Computed values

At the GFN1-xTB (tight binding) level, an arsenic dopant on a selenium site (AsSe) (next to 1 Mo and 2 Nb) in NbMo₃S₆Se₂ in Pm (1-in-4 replacement) shows a density of states within about 0.4 eV of the Fermi energy of 0.457 states/eV per atom.

At the r2SCAN+rVV10 level, a neutral O vacancy (site 4 of 4) in TaNbO4 in I41 (24-atom cell) shows a calculated HOMO-LUMO energy gap ΔE_HL of 0.179 eV.

According to MEAM (force field), CrCo₂ in Cmcm has a Voigt–Reuss–Hill shear modulus of 50.86 GPa, a Hill Young's modulus E_H of 140.5 GPa, a Poisson's ratio ν_H in the Hill approximation of 0.381, a longitudinal acoustic velocity (polycrystalline average) of 5.600 km s⁻¹, a transverse elastic wave velocity in the polycrystal of 2.457 km s⁻¹ and a θ_D from the mean sound velocity of 369.6 K.

At the hybrid DFT (HSE06) level, Y₅CN₄ in R3̄m shows a density of states within about 0.2 eV of the Fermi energy of 0.158 states/eV per atom.

At the DFT-PBEsol level, a sulfur dopant on a bromine site (SBr) in Sr₃AsClBr₂ in P4/mmm (1-in-8 replacement) shows a ΔE_sub of 1.52 eV.

According to HISS, Al₅S₈ in F4̄3m has a density of states within about 0.4 eV of the Fermi energy of 0.353 states/eV per atom.

At the SevenNet-l3i5 (machine-learned potential) level, a silver dopant on a copper site (AgCu) in stannite Cu₂ZnSiTe₄ in I4̄2m (1-in-8 replacement) shows a ΔE_sub of 0.12 eV.

According to hybrid DFT (HSE06), the (101̄0) face of YZrP₂ in R3̄m (5.5-Å-thick slab) has a calculated electronic band gap of 0.00 eV.

According to HSE12, a 2D sheet of Hf₃S₅Te in P31m (1L) has a calculated E_g (direct) of 2.466 eV.

According to PET-OMAD-S (machine-learned potential), Sc₃AlN₄ in Pmmn has an enthalpy of formation of -1.84 eV per atom.

According to hybrid DFT (HSE06), neutral nitrogen at an interstitial site (Nᵢ) in LaPt₄Zn in F4̄3m (24-site supercell, all Δμ = 0 relative to the elemental phases) (remark: doubtful: it includes the strain energy of another functional's geometry) has a ΔE_f of 2.34 eV.

According to PET-OMat-S+D3(BJ) (machine-learned potential), AlGa₄N₃As₂ in P1 has an incompressibility of 115 GPa.

According to DFT-PBEsol, CdCoO2 in P4/mmm has an incompressibility of 167 GPa.

According to hybrid DFT (HSE06), BaAg₂GeS₄ in I222 has a calculated electronic band gap of 1.67 eV. Experiment gives BaAg2GeS4 (tetragonal, I-42m) a band gap of 2.02 eV.

At the DFT-PBEsol level, Co substituting for Ni (site 4 of 6) in Mn4FeNi15 in P4/mmm (3.33% Co) shows a density of states within about 0.4 eV of the Fermi energy of 1.054 states/eV per atom, a spin polarisation near the Fermi level of 8.24 % and a maximum site-projected spin moment of 3.112 Bohr magnetons.

At the PET-OMat-S (machine-learned potential) level, the (010) surface of TcP3 in Pnma (6.1 Å film) shows a specific surface energy of 1.45 J m⁻².

At the PBEsol+DMFT level, a neutral titanium antisite on the tantalum site (TiTa) in Ti₂TaNbC₄ in R3̄m (32 atoms per supercell) shows a highest long-lived on-site d-electron moment in the paramagnetic (PM) phase of 0.058 Bohr magnetons and a largest instantaneous d-shell magnetic moment of 1.648 Bohr magnetons.

At the OFR2 level, La3LuCr4C2Si4 in Amm2 shows a density of states within about 0.4 eV of the Fermi energy of 0.790 states/eV per atom.

According to TM, the (10-10) surface of Pt7Au2 in P-31m (8.4 Å film) has a density of states within about 0.2 eV of the Fermi energy of 1.517 states/eV per atom.

At the DFT (r2SCAN) level, a rhenium dopant on a lutetium site (Re_Lu) in lutetium orthovanadate (LuVO₄) in C2/c (1-in-4 replacement) shows a total magnetic moment per cell of 4 Bohr magnetons.

According to r2SCAN+D3(BJ)-ATM, FrLiMgTe₂ in I4̄m2 has a calculated E_g (direct) of 3.000 eV.

According to hybrid DFT (HSE06), the (001) face of Rb₂MoO₂S₂ in C2/c (4.2-Å-thick slab) has a calculated electronic band gap of 3.60 eV.

At the DFT-PBEsol level, MoPd₂Si₃ in Pmc2₁ shows a θ_D from the mean sound velocity of 480.1 K.

According to DFT-PBEsol, the (101) surface of Th2Ge in I4/mcm (4.6 Å film) has a calculated electronic band gap of 0.00 eV.

At the DFT-PBEsol level, neutral hydrogen at an interstitial site (Hᵢ) in HfPtGe in Pnma (24-site supercell, all Δμ = 0 relative to the elemental phases) shows a ΔE_f of 0.43 eV.

At the PET-OMAD-S (machine-learned potential) level, Zn₂SeTe in I4̄2m shows an atomic volume of 25.1 A^3/atom.

According to DFT-PBEsol, the (110) face of MgCdTe₂ in Pmc2₁ (7.9-Å-thick slab) has an IP of 5.59 eV.

At the PBEsol+DMFT level, Mg₃Nb₆O₁₁ in P3̄m1 shows a highest long-lived on-site d-electron moment in the paramagnetic (PM) phase of 0.041 Bohr magnetons and a largest instantaneous d-shell magnetic moment of 1.511 Bohr magnetons.

At the DFT-PBEsol level, a neutral vacancy on the lanthanum sublattice (VLa) in SrLaAsS in R3m (28-site supercell, all Δμ = 0 relative to the elemental phases) (remark: doubtful) shows a ΔE_f of 6.77 eV.

According to DFT-PBEsol, a cadmium dopant on a gallium site (CdGa) in Ti₃Zn₂Ga in C2/m (1-in-6 replacement) has a density of states within about 0.4 eV of the Fermi energy of 0.918 states/eV per atom.

At the HISS level, a carbon dopant on a nitrogen site (CN) (site 6 of 6) in BaWN₃ in P1 (16.7% C doping) shows a calculated maximum gap around the Fermi energy of 0.984 eV, a calculated HOMO-LUMO energy gap ΔE_HL of 0.984 eV, a total magnetic moment per cell of 1 Bohr magnetons and a maximum site-projected spin moment of 0.143 Bohr magnetons.

At the MACE-MPA-0 (machine-learned potential) level, an antimony dopant on a silicon site (SbSi) in HfRh₄Zn₂Si in P4/mmm (1-in-4 replacement) shows a ΔE_sub of 1.25 eV.